Simulation summary

Calculations on Pb substituting for In in InGa2As3 [C2221] (1 in 4) with r²SCAN+rVV10 (remark: doubtful) yield a substitution energy of 1.5 eV.
With SevenNet-l3i5 (machine-learned potential), we obtain for silver-site lead (PbAg) in tetragonal Ag2 Be1 Sn1 Te4 [I-42m, #121] (1 out of 8) a substitution energy of -0.1 eV.
With r²SCAN, we obtain for Zr substituting for Ca in CaAl2O4 [P21/m] (1 in 4) a substitution energy of 3.3 eV.
With r²SCAN+rVV10, we obtain for sulfur-site carbon (CS) (6-fold site) in trigonal Bi3 S2 Te1 [P-3m1, #164] (1 out of 12) (remark: doubtful) a substitution energy of 5.0 eV.
Calculations on molybdenum-site scandium (ScMo) in hexagonal Mo1 S2 Te2 Ti1 [P-6m2, #187] (1 out of 4) with r²SCAN+rVV10 yield a substitution energy of -1.7 eV.
Calculations on barium-site titanium (TiBa) in B8 barium oxide (1 out of 18) with vdW-DF3-opt1 (remark: doubtful: it includes the strain energy of another functional's geometry) yield a substitution energy of 2.0 eV.
With SevenNet-l3i5 (machine-learned potential), we obtain for mercury-site aluminum (AlHg) (site 3 of 3) in trigonal ordered Mg0.125Cd0.5Hg0.375S [P3m1, #156] (1 out of 9) a substitution energy of -2.1 eV.
With GGA-PBEsol, we obtain for Ir substituting for Pt (4-fold site) in Pd3Pt2NiGe3 [Pm] (1 in 8) a substitution energy of 0.6 eV.
Calculations on Hg substituting for Cu in Cs5CuO2Te [P4/mmm] (1 in 4) with GGA-PBEsol yield a substitution energy of 1.2 eV.
With AM05, we obtain for Ni substituting for Ru in MgSc3Ru2 [P4/mmm] (1 in 8) (remark: doubtful: it includes the strain energy of another functional's geometry) a substitution energy of 0.1 eV.
Calculations on tin-site indium (InSn) in hexagonal Sn3 Zn1 Zr5 [P63/mcm, #193] (1 out of 12) with r²SCAN+SOC yield a substitution energy of 0.7 eV.
With SOGGA11, we obtain for zinc-site germanium (GeZn) in hexagonal zinc telluride [P63mc, #186] (1 out of 18) (remark: doubtful: it includes the strain energy of another functional's geometry) a substitution energy of 1.8 eV.
With PET-OMat-S (machine-learned potential), we obtain for titanium-site zirconium (ZrTi) in monoclinic C2 Nb2 Ti1 [C2/c, #15] (1 out of 6) a substitution energy of 0.2 eV.
Calculations on V substituting for Cr in CrWN2 [Cm] (1 in 8) with SOGGA (remark: doubtful: it includes the strain energy of another functional's geometry) yield a substitution energy of -1.2 eV.
With r²SCAN, we obtain for manganese-site lithium (LiMn) in cubic Al12 Mn1 [Im-3, #204] (1 out of 4) a substitution energy of 1.7 eV.
Calculations on arsenic-site germanium (GeAs) in hexagonal As1 C2 Sb1 Ta4 [P-6m2, #187] (1 out of 4) with GGA-PBEsol yield a substitution energy of 0.5 eV.
With HSE, we obtain for tin-site indium (InSn) in monoclinic Al2 N4 Sn1 Zn1 [Pm, #6] (1 out of 4) a substitution energy of 1.4 eV.
Calculations on tantalum-site bismuth (BiTa) in B1 tantalum carbide (1 out of 27) with GGA-PBEsol yield a substitution energy of 7.4 eV.
With HSE, we obtain for Sc substituting for Zr in Zr3Au2Al [Fd-3m] (1 in 12) (remark: doubtful: it includes the strain energy of another functional's geometry) a substitution energy of -0.4 eV.
Calculations on sulfur-site bromine (BrS) (next to 4 Sn and 2 Sr) in orthorhombic S2 Sn1 Sr1 [Pmc21, #26] (1 out of 16) with rMS-RPBEl (remark: doubtful: it includes the strain energy of another functional's geometry) yield a substitution energy of 0.5 eV.
Calculations on iron-site gold (AuFe) in cubic Fe4 Pd1 Pt1 [F-43m, #216] (1 out of 16) with PET-OMat-S (machine-learned potential) yield a substitution energy of 0.9 eV.
With r²SCAN, we obtain for arsenic-site chlorine (ClAs) in chalcopyrite cadmium silicon arsenide [I-42d, #122] (1 out of 16) a substitution energy of 0.6 eV.
With GGA-PBEsol, we obtain for antimony-site tin (SnSb) (site 2 of 2) in monoclinic Sb6 Sc1 Y5 [C2/m, #12] (1 out of 18) a substitution energy of 1.2 eV.
Calculations on nickel-site platinum (PtNi) in tetragonal Al5 Ir1 Ni1 Ru3 [P4mm, #99] (1 out of 4) with AM05 (remark: doubtful: it includes the strain energy of another functional's geometry) yield a substitution energy of -0.8 eV.
Calculations on Al substituting for Ga in Ti6Ga2P [P-62m] (1 in 6) with GGA-PBEsol yield a substitution energy of 0.6 eV.
Calculations on germanium-site arsenic (AsGe) in hexagonal Ge3 Hf1 P1 Rh6 [P-6m2, #187] (1 out of 9) with PET-MAD-S 1.6 (machine-learned potential) yield a substitution energy of 0.0 eV.
Calculations on tantalum-site magnesium (MgTa) in rhombohedral tantalum disulfide [R-3m, #166] (1 out of 8) with r²SCAN+rVV10 yield a substitution energy of 0.3 eV.
Calculations on Sn substituting for Pb in Yb2Au2Pb [P4/mbm] (1 in 6) with HSE yield a substitution energy of -0.1 eV.
With r²SCAN, we obtain for nickel-site copper (CuNi) (next to 5 Ge, 3 Ni, 1 Pd and 1 Si) in monoclinic ordered PdNiGe1.25Si0.75 [Pm, #6] (1 out of 8) a substitution energy of 1.0 eV.
With SevenNet-0 (machine-learned potential), we obtain for sulfur-site phosphorus (PS) (site 1 of 2) in triclinic ordered CdS0.5Se0.5 [P-1, #2] (1 out of 9) (remark: doubtful) a substitution energy of 1.3 eV.
Calculations on silicon-site gallium (GaSi) in tetragonal Al1 Na1 Si1 [P4/nmm, #129] (1 out of 8) with MACE-MPA-0 (machine-learned potential) yield a substitution energy of 0.1 eV.
Calculations on chlorine-site selenium (SeCl) in orthorhombic Ba3 Cl2 Si1 [Immm, #71] (1 out of 10) with GGA-PBEsol (remark: doubtful: it relaxed to a cell whose proportions differ from the given one's by over 8%) yield a substitution energy of 0.3 eV.